Computed values

When Ga3SbNAs3 (space group Amm2) (on the lattice of Ga3AlNAs3) is calculated with r2SCAN+SOC, the calculated VBM–CBM gap is 0.0 eV. When NbNi$_2$Al (space group P6$_3$/mmc, hexagonal) is calculated with SCAN (remark: doubtful: it includes the strain energy of another functional's geometry), the heat of formation is -0.5 eV/atom. We ran GGA-PBEsol on Ti$_2$TaSi$_3$ (space group P2/m, monoclinic) and found that its volume is 14 A^3/atom. When ordered GeS0.2Se0.2Te0.6 (space group Cm) is calculated with HSE, the smallest first-neighbour distance of tellurium is 2.793 Å and the maximum distance from Te to its first-shell neighbors is 3.297 Å.